First-principles data

crystal; symmetry; functional; near-Fermi-level density of states (DOS, window half-width ≈ 0.4 eV) [states/eV per atom]
CaNiGa6; P4/mmm, no. 123; BEEF-vdW; 0.279